crystal & case & theory & remark & minimum bond length from adsorbed-species carbon to surface molybdenum [angstrom] & longest intra-adsorbate C-C bond length [angstrom] & intra-adsorbate C–H bond length [angstrom] \\
\hline
cyclo[CCCHCHCH] adsorbed on Mo(110) precovered with 10.7 O per nm² & 1.12 nm² cell & rev-vdW-DF2 & the layer has a lower arrangement that the search missed & 2.15 & 1.49 & 1.09 \\